Computed values

r²SCAN+rVV10 gives amorphous Ti80Pb20 oxide (remark: a learned potential made the glass; this method failed its lab check; its conductivities tend to be low) a 100 K thermal conductivity by the Allen-Feldman (AF) method of 0.404 W/(m K), a 150 K thermal conductivity by the Allen-Feldman (AF) method of 0.597 W/(m K), a 200 K thermal conductivity by the Allen-Feldman (AF) method of 0.738 W/(m K), a 250 K thermal conductivity by the Allen-Feldman (AF) method of 0.839 W/(m K), a 400 K thermal conductivity by the Allen-Feldman (AF) method of 1.00 W/(m K) and a 500 K thermal conductivity by the Allen-Feldman (AF) method of 1.05 W/(m K).